Computed values

DFT (LDA) predicts that an antiparallel-stacked MgI₂ bilayer (interlayer sliding, AbC AcB → AbC BaC) (sites labeled bottom to top, uppercase for anions and lowercase for cations) (remark: not checked against measurements) has a lattice constant (fixed at the lone layer's) of 4.072 Å, a change in the electrostatic potential step (vacuum above minus below) of -16.0 mV, a switchable 2D polarization (half the magnitude of the change in the vertical dipole per area) of 0.071 pC/m, a sliding barrier of 14.48 meV per unit cell, a sliding barrier per area of 1.008 meV/Å² and a peak interlayer shear stress of 221 MPa.
hybrid DFT (HSE06) predicts that an O atom (bonded to 1 Si at 1.61 Å, 1 Hf at 2.17 Å and 1 Zr at 2.35 Å; 4.1 Å from the defect's centre; 0.1 Å into the amorphous SiO2 from the interface) at an O vacancy (charge +2; 3.0 Å into the orthorhombic Hf0.5Zr0.5O2 from the interface) in a stack of orthorhombic Hf₀.₅Zr₀.₅O₂(100) film on an amorphous SiO₂ substrate (remark: one small model of the interface; the alloy is an ordered stand-in) has an intrinsic-atomic-orbital (IAO) charge of O (ground state) of -0.87 e.
RPBE + defect scattering theory predicts that a single additional Ta atom in tetragonal Al₃Ta in I4/mmm, no. 139 (on the Al sublattice, displacing the host Al, D0_22 type) (remark: not checked against measurements; only the initial slope, as a whole at.% may add far less; may not be converged with the cell's size; a host atom left its site as it relaxed; spin-orbit coupling would change it) has a residual resistivity in the dilute limit (averaged over directions) of 161 μΩ cm per at.%.
RPBE predicts that hexagonal CdSe in P6₃mc, no. 186 (WZ, [21̄1̄0] tension, other σ_ij = 0) has a true tensile stress (at 30% tensile strain) of 4.97 GPa.